Sn2Cu (Cmmm) by DFT (LDA) -> volume 21 Å³ per atom
NbZrHf2O8 (Pmm2), -1% biaxial strain in the (001) plane by DFT-PBE -> longest distance from O to its first shell of neighbours 2.065 Å, strain normal to the (001) plane 0.504 %
ReMgSrBaO6 (F-43m) by DFT-PBE -> density of states within about 0.2 eV of the Fermi level 0.391 states/eV per atom, spin polarisation near the Fermi level 77.89 %, largest spin moment on one atom 0.726 μB
MnCdTe2 (P3m1) by HSE03 (remark: not the ground state) -> largest spin moment on one atom 4.520 μB